Calculations on Cs2U3Ti2O13 (space group R-3m, #166) with r²SCAN+U (remark: the magnetic order is undecided) yield a largest atomic moment of 0.89 μB, a magnetisation of 0.06 T and a lead of parallel spins over the best other order of 0.0 meV per magnetic atom.
Calculations on RbMnCl4 (space group Pm) with DFT-PBE yield a largest atomic moment of 3.78 μB, a magnetisation of 0.27 T and a lead of parallel spins over the best other order of 4 meV per magnetic atom.